Calculated properties

crystal; symmetry; case; method; result
KC2N2I; C2/m; +2% uniaxial strain along [010]; r2SCAN; maximum first-shell K–neighbour separation r_max 2.924 Å
KFeSe2; C2/c; +0.75% biaxial strain in the (001) plane; r2SCAN; "maximum first-shell K–neighbour separation r_max 3.608 Å; εzz (z normal to the (001) plane) -0.258 %"
KNaTa2O6; Amm2; +3% biaxial strain in the (100) plane; PBEsol; "maximum first-shell K–neighbour separation r_max 3.030 Å; εzz (z normal to the (100) plane) -1.474 %"
K2Sn4SeS7; P1; +3% biaxial strain parallel to (010); HSE06; maximum first-shell K–neighbour separation r_max 4.083 Å
Rb2K2AuBr2Cl; P2/m; +1.2% biaxial strain parallel to (001); HSE06; "maximum first-shell K–neighbour separation r_max 3.466 Å; εzz (z normal to the (001) plane) -1.237 %"
K2NbCl2Br4; C2/m; at 1 GPa; r2SCAN; "maximum first-shell K–neighbour separation r_max 3.660 Å; volume change -5.376 %"